Simulation summary

Compound & System & Theory & Remark & Dipolar ⁹³Nb hyperfine coupling T (A∥ = A$_{iso}$ + 2T) [MHz] \\
\hline
m-HfO$_{2}$ & Nb$_{\mathrm{Hf}}$-Y$_{\mathrm{Hf}}$ associate, charge -1, spin 1/2, about C1 symmetry, nucleus: Nb with 7 O at 2.00 to 2.26 Å, part of the defect and with the most spin & HSE06 & transition-metal guests' couplings missed their lab check; the orbital term is left out, and may be large & -97.1 \\